First-principles data

SrBiMnFeO6 in R3 / r2SCAN+U / energy above hull 8 meV/atom / density 7.15 g/cm³ / formation energy with spin-orbit coupling -1.989 eV/atom
Rb3NaMo2O8 (rubidium sodium molybdenum oxide) in P-3m1 / r2SCAN meta-GGA / energy above hull 0.0 meV/atom / cohesive energy 4.93 eV/atom / density 3.88 g/cm³